First-principles data

Calculations on Rb2HgPdBr6 (I4/mmm) with r²SCAN + SOC yield a valence spin splitting of 0.00 meV, a valence spin splitting coefficient α of 0.00 eV Å, a conduction spin splitting of 0.00 meV and a conduction spin splitting coefficient α of 0.00 eV Å. With r²SCAN + SOC, we obtain for CsRbBeBr₄ (P2₁/m, no. 11) a valence spin splitting of 0.00 meV, a valence spin splitting coefficient α of 0.00 eV Å, a conduction spin splitting of 0.00 meV and a conduction spin splitting coefficient α of 0.00 eV Å. Calculations on NaYVO4F (C2/m) with r²SCAN + SOC yield a valence spin splitting of 0.00 meV, a valence spin splitting coefficient α of 0.00 eV Å, a conduction spin splitting of 0.00 meV and a conduction spin splitting coefficient α of 0.00 eV Å. Calculations on LiInSnCl6 (P-31c) with r²SCAN + SOC yield a valence spin splitting of 0.00 meV, a valence spin splitting coefficient α of 0.00 eV Å, a conduction spin splitting of 0.00 meV and a conduction spin splitting coefficient α of 0.00 eV Å.